SnCrKSe4 (space group Pm, #6) was studied in r²SCAN+rVV10, where its theoretical minimum direct band gap equals 1.18 eV and its theoretical band-gap energy (incl. SOC) equals 0.71 eV.
CsKPH (space group P3m1) was studied in HSE06, where its theoretical minimum direct band gap equals 2.35 eV and its theoretical band-gap energy (incl. SOC) equals 1.98 eV.
GaTc3O12 (space group R3c) was studied in HSE06, where its theoretical minimum direct band gap equals 4.78 eV and its theoretical band-gap energy (incl. SOC) equals 4.77 eV.
CdSrPF (space group P4/nmm, #129) was studied in HSE06, where its theoretical minimum direct band gap equals 2.01 eV and its theoretical band-gap energy (incl. SOC) equals 2.00 eV.
WVRbO6 (space group P312, #149) was studied in HSE06, where its theoretical minimum direct band gap equals 3.36 eV, its theoretical band-gap energy (incl. SOC) equals 3.06 eV and its theoretical spin-orbit-corrected direct band-gap energy equals 3.30 eV.
Within HSE06, Fe2LaBr8 (space group Cm, #8) is found to have a theoretical minimum direct band gap of 1.70 eV.
KPb2CeSe4 (space group P2/m) was studied in HSE06, where its theoretical minimum direct band gap equals 1.83 eV.
Co9Cu3O16 (space group C222, #21) was studied in r²SCAN+U, where its theoretical minimum direct band gap equals 0.63 eV.
Within HSE06, NbScEu2O7 (space group Imma, #74) is found to have a theoretical minimum direct band gap of 2.63 eV.
U3BaRb4O12 (space group Im-3m, #229) was studied in HSE06, where its theoretical minimum direct band gap equals 3.84 eV, its theoretical band-gap energy (incl. SOC) equals 3.10 eV and its theoretical spin-orbit-corrected direct band-gap energy equals 3.10 eV.
Within r²SCAN+rVV10, ThFr2I6 (space group Fm-3m, #225) is found to have a theoretical minimum direct band gap of 3.44 eV, a theoretical band-gap energy (incl. SOC) of 3.19 eV and a theoretical spin-orbit-corrected direct band-gap energy of 3.19 eV.
ordered Cs0.25K0.25Na0.5Li3SiO4 (space group I4/m, #87) was studied in HSE06, where its theoretical minimum direct band gap equals 6.79 eV and its theoretical band-gap energy (incl. SOC) equals 6.73 eV.
ThTl2TeO6 (space group Fm-3m, #225) was studied in HSE06, where its theoretical minimum direct band gap equals 3.39 eV, its theoretical band-gap energy (incl. SOC) equals 3.35 eV and its theoretical spin-orbit-corrected direct band-gap energy equals 3.35 eV.
Within HSE06, Ra2NBr (space group R-3m, #166) is found to have a theoretical minimum direct band gap of 1.83 eV, a theoretical band-gap energy (incl. SOC) of 1.47 eV and a theoretical spin-orbit-corrected direct band-gap energy of 1.76 eV.
Within HSE06, 1T-Gd2CBr2 is found to have a theoretical minimum direct band gap of 1.05 eV.
Within HSE06, Nd2O2(CO3) (space group Cmcm) (remark: 4f levels left out) is found to have a theoretical minimum direct band gap of 5.54 eV.